Simulation summary

beta-gallium(III) oxide (C2/m, #12), Zn dopant on a Ga site neighboring a Ca dopant on a Ga site, charge -1, spin 1/2, on the Ga site with 4 O at a mean 1.84 Å and the Ga site with 6 O at a mean 2.00 Å, about C1 symmetry, nucleus: Zn with 4 O at 1.88 to 1.97 Å, part of the defect, 1.97 Å from the atom with the most spin by PBEsol on HSE06 geometries (remark: the isotropic part lacks core polarization) => isotropic hyperfine coupling constant of ⁶⁷Zn -13.9 MHz, axial component (A∥ − A_iso)/2 of the ⁶⁷Zn hyperfine tensor -3.11 MHz